{"formula": "ScAlN2", "sg": "I41/amd", "case": "+0.75% biaxial strain in the (001) plane", "xc": "HSE06", "calculated lowest direct bandgap [eV]": 2.169}
{"formula": "ZrSi2C3", "sg": "Imm2, orthorhombic", "case": "-3% uniaxial strain along [010]", "xc": "vdW-DF", "calculated lowest direct bandgap [eV]": 0.739}
{"formula": "HgZnTe2", "sg": "P-4m2, tetragonal", "case": "-3% biaxial strain in the (001) plane", "xc": "SOGGA11-X", "calculated lowest direct bandgap [eV]": 2.523}
{"formula": "Be2Sn2P3Sb", "sg": "C2", "xc": "r²SCAN", "calculated lowest direct bandgap [eV]": 0.804}
{"formula": "YLuV2Se8", "sg": "I-4, tetragonal", "case": "-0.75% biaxial strain in the (001) plane", "xc": "HSE06", "calculated lowest direct bandgap [eV]": 0.874}
{"formula": "Al2S3 (aluminium sulphide)", "sg": "C2/m, monoclinic", "xc": "DD-RSH-CAM", "calculated lowest direct bandgap [eV]": 4.167, "measured": "Al2S3 (α, P61): band gap 4.1 eV (300 K)"}
{"formula": "spinel cadmium aluminum oxide", "case": "+4.5% shear strain between [110] and [001]", "xc": "BEEF-vdW", "calculated lowest direct bandgap [eV]": 2.572}
{"formula": "CaTlO6Br", "sg": "P312, trigonal", "xc": "RS-DDH+SOC", "calculated lowest direct bandgap [eV]": 3.309}